DFT results

Within r²SCAN, Ga5RhTi (space group P4/mmm, no. 123) is found to have a Bader partial charge averaged over Ti sites of 1.22 e, a Bader partial charge averaged over Rh sites of -1.04 e and a Bader partial charge averaged over Ga sites of -0.04 e. Within r²SCAN+U+rVV10, Br6MnTc (space group P-31m, no. 162) is found to have a Bader partial charge averaged over Mn sites of 1.34 e, a Bader partial charge averaged over Tc sites of 1.39 e and a Bader partial charge averaged over Br sites of -0.46 e. LiNpS2 (space group I41/amd) was studied in r²SCAN, where its Bader partial charge averaged over Li sites equals 0.92 e, its Bader partial charge averaged over Np sites equals 1.87 e and its Bader partial charge averaged over S sites equals -1.39 e. Within r²SCAN, CoFeLaSi2 (space group I-4m2, no. 119) is found to have a Bader partial charge averaged over La sites of 1.51 e, a Bader partial charge averaged over Fe sites of -0.30 e, a Bader partial charge averaged over Co sites of -0.49 e and a Bader partial charge averaged over Si sites of -0.36 e.